{"formula": "an extra Ti atom in amorphous TiSi", "case": "relaxed from the largest voids, mean over sites", "xc": "r²SCAN", "remark": "not checked against measurements; a learned potential made the glass", "insertion energy relative to bulk Ti [eV]": -0.22}
{"formula": "titanium nitride", "sg": "Fm-3m", "case": "Cl bound to the Ti vacancy, Cl coordinated by 6 N and 4 Ti, vacancy formation energy included, Cl from HCl releasing H2, removed Ti referenced to elemental Ti", "xc": "RPBE on rescaled r2SCAN geometries", "remark": "not checked against measurements", "energy of solution ΔE_sol (ZPE not included) [eV]": 9.70, "solution energy including r2SCAN zero-point energy [eV]": 9.72}
{"formula": "excess K atom in non-crystalline Y2O3", "case": "q = +1, E_F = E_g/2 above the VBM, average of the lowest-energy sites of all cells", "xc": "PBEsol on r2SCAN geometries", "remark": "not checked against measurements; a learned potential made the glass; the glass settled further in some cells", "insertion energy relative to bulk K [eV]": -0.86, "solution energy relative to an isolated K atom [eV]": -1.79}
{"formula": "Si44N62H26 model of a-SiN:H with 20% hydrogen content", "case": "one Ne atom, deepest energy well in a single cell, centered 2.27 Å from the closest atom of the undisturbed matrix, with a closest contact of 2.31 Å between Ne and H", "xc": "rev-vdW-DF2 on r2SCAN+rVV10 geometries", "remark": "not checked against measurements; the glass is a bond-switching model", "solution energy (relative to the free gas, negative if bound) [eV]": 0.03}
{"formula": "interstitial Na atom in amorphous hydrogenated silicon carbonitride, a-SiCN:H, containing 21 at.% H", "case": "q = +1, E_F = E_g/2 above the VBM, average of the lowest-energy sites of all cells", "xc": "PBEsol on r2SCAN geometries", "remark": "not checked against measurements; the glass is a bond-switching model; the guest binds to a flaw of the glass in some cells; the glass settled further in some cells", "insertion energy relative to bulk Na [eV]": -0.64, "solution energy relative to an isolated Na atom [eV]": -1.79}
{"formula": "ditantalum nitride", "sg": "P-31m", "case": "Mn substitutional on N, lowest of the nonequivalent sites, elemental-reference or zero-vacancy-energy bounds for the rich limits, equilibrium with other compounds disregarded", "xc": "PBEsol on r2SCAN geometries", "remark": "not checked against measurements", "heat of solution of bulk manganese at the Ta-rich limit [eV]": 3.77, "heat of solution of bulk manganese at the N-rich limit [eV]": 6.94}
{"formula": "dititanium nitride", "sg": "P4_2/mnm", "case": "O interstitial defect, ground-state configuration, O adjacent to 6 Ti and 2 N, O2 gas as the O reservoir", "xc": "PBEsol on rescaled r2SCAN geometries", "remark": "not checked against measurements", "energy of solution ΔE_sol (ZPE not included) [eV]": -4.24, "solution energy including r2SCAN zero-point energy [eV]": -4.21}
{"formula": "excess Na atom in non-crystalline Nb2O5", "case": "q = +1, E_F = E_g/2 above the VBM, average of the lowest-energy sites of all cells", "xc": "DD-PBE0 on r2SCAN geometries", "remark": "not checked against measurements; a learned potential made the glass", "solution energy relative to an isolated Na atom [eV]": -4.53}
{"formula": "an extra Co atom in amorphous HfO2", "case": "charge 0, mean over cells' lowest sites", "xc": "HSE06 on r2SCAN geometries", "remark": "not checked against measurements; a learned potential made the glass; the glass settled further in some cells", "solution energy relative to an isolated Co atom [eV]": -1.38}
{"formula": "an extra Al atom in amorphous silicon oxycarbide with 9% C and no H", "case": "charge 0, mean over cells' lowest sites", "xc": "HSE06 on r2SCAN geometries", "remark": "not checked against measurements; the glass is a bond-switching model", "solution energy relative to an isolated Al atom [eV]": -2.62}
{"formula": "excess Sb atom in non-crystalline Si2N2O", "case": "q = +3, E_F = E_g/2 above the VBM, average of the lowest-energy sites of all cells", "xc": "DD-PBE0 on r2SCAN geometries", "remark": "not checked against measurements; a learned potential made the glass; the guest binds to a flaw of the glass in some cells", "solution energy relative to an isolated Sb atom [eV]": 3.13}
{"formula": "tantalum carbide", "sg": "Fm-3m", "case": "Ag substitutional on C, element-rich limits at μ_i = μ_i(pure element) or where a vacancy formation energy reaches zero, other compounds neglected", "xc": "RPBE on r2SCAN geometries", "remark": "not checked against measurements", "heat of solution of bulk silver at the Ta-rich limit [eV]": 5.50, "heat of solution of bulk silver at the C-rich limit [eV]": 5.92}